Simulation summary

[DD-PBE0 on HSE06 geometries] wurtzite GaN, Ga-site vacancy, charge -1, spin 1, about Cs symmetry, nucleus: Ga with 4 N at 1.87 to 2.01 Å, 4.68 Å from the atom with the most spin: quadrupole coupling eQVzz/h of ⁶⁹Ga = -27.0 MHz, net spin on the atom (in its Voronoi cell) = 0.001 electrons